Calculated properties

## Tl₄SiS₄ (space group I-4)
PBE results
heat of formation: -0.52 eV per atom

## iron cobalt silicide Fe₅Co₂Si (space group Fm-3m)
r2SCAN results
heat of formation: -0.20 eV per atom

## lithium tin sulfide Li₄SnS₄ (space group C2)
PBEsol results
heat of formation: -1.04 eV per atom

## cesium bismuth chloride Cs₃BiCl₆ (space group P4₂/m)
r²SCAN+rVV10 results
heat of formation: -1.98 eV per atom

## calcium nickel carbide CaNi₂C (space group P6₄22)
r2SCAN results
heat of formation: -0.12 eV per atom

## lithium iron fluoride Li₃FeF₆ (space group R-3)
r²SCAN+rVV10 results
heat of formation: -2.96 eV per atom

## scandium manganese antimonide ScMnSb₂ (space group P-3m1)
r2SCAN results
heat of formation: -0.63 eV per atom

## cesium chromium fluoride Cs₃CrF₅ (space group P4/mbm)
r²SCAN+U results
heat of formation: -2.89 eV per atom